Simulation summary

[r2SCAN+rVV10] bare (100) face of TiN, trimethylindium adsorbed on a full inhibitor layer of butanethiol (bound by BuSH → C4H9S* + ½ H2; 5.6 per nm²), cell footprint 1.78 nm² (remark: its electronic state is in doubt; the reference layer relaxed to a lower form): shortest distance from the molecule's In to an inhibitor's H = 2.54 Å, height of the precursor's In above the undisturbed layer's top heavy atom = 2.9 Å, net Bader charge of the adsorbed molecule = -0.01 e